SG4 run on Mg2GeO4 in I-42d finished: electron effective mass = 0.35 m_0
DFT (LDA) run on ordered Cs0.5Na0.5O in C2/c finished: electron effective mass = 0.72 m_0